Calculated properties

When Zr4VIrGa2 (space group I4/mmm) is calculated with r2SCAN meta-GGA (remark: doubtful: the cell and its end members may not have kept one structure), the energy of mixing from Zr5IrGa2 and V5IrGa2 in the I4/mmm structure is -67.76 meV/atom.